Calculated properties

Calculations on a barium–copper defect pair (Ba_Hf–Cu_i) in monoclinic hafnium(IV) oxide (in its lowest form at each charge) with r2SCAN (remark: the supercell may bias an open shell's anisotropy; not checked against measurements) yield an algebraically smallest eigenvalue of Pij, the elastic dipole tensor, in the 0 charge state (positive if the crystal expands) of 26.0 eV, an intermediate principal elastic dipole component, charge 0 (sign convention: positive = expansive) of 29.8 eV and a P1 in the 0 charge state (elastic dipole principal values ordered P1 ≥ P2 ≥ P3, positive for dilatation of the crystal) of 44.9 eV.
Calculations on indium-site iridium (Ir_In) in zinc-blende indium monophosphide [F-43m] (in its lowest form at each charge) with r2SCAN yield a P_min (q = +1, EF at VBM), lowest principal value of the elastic dipole tensor Pij (P > 0 for expansion) of -8.3 eV, an intermediate principal component of the defect elastic dipole in charge state +1, Fermi energy at the valence-band maximum, positive for a defect that expands the host of -7.9 eV and a largest eigenvalue of the defect force-dipole tensor at charge +1, with the Fermi level at the valence band edge (positive when the defect expands the lattice) of -2.9 eV.
Calculations on an arsenic–magnesium defect pair (As_N–Mg_Ga) in wurtzite gallium mononitride [P6_3mc] (in its lowest form at each charge) with HSE06 (remark: not checked against measurements) yield an algebraically smallest eigenvalue of Pij, the elastic dipole tensor, in the 0 charge state (positive if the crystal expands) of 14.5 eV, an intermediate principal elastic dipole component, charge 0 (sign convention: positive = expansive) of 27.3 eV and a P1 in the 0 charge state (elastic dipole principal values ordered P1 ≥ P2 ≥ P3, positive for dilatation of the crystal) of 27.3 eV.
With r2SCAN, we obtain for a gallium–nitrogen defect pair (Ga_Mg–N_O) in B1 magnesium monoxide (in its lowest form at each charge) (remark: the pair may not be bound; the supercell may bias an open shell's anisotropy; not checked against measurements) a P_min (q = +2, EF at VBM), lowest principal value of the elastic dipole tensor Pij (P > 0 for expansion) of 4.2 eV, an intermediate principal component of the defect elastic dipole in charge state +2, Fermi energy at the valence-band maximum, positive for a defect that expands the host of 6.0 eV and a largest eigenvalue of the defect force-dipole tensor at charge +2, with the Fermi level at the valence band edge (positive when the defect expands the lattice) of 6.0 eV.